CoBiYO6 (P312, #149)
functional: r2SCAN+U+rVV10
maximum atomic magnetic moment μ_max: 0.96 μ_B
saturation magnetic polarisation J_s: 0.00 T
energy advantage of parallel spin alignment over the best alternative arrangement: -6 meV per magnetic atom

(100)-oriented AlLi4BO2N2 surface (Pmmn, #59)
functional: r2SCAN meta-GGA
γ_surf: 1.04 J/m²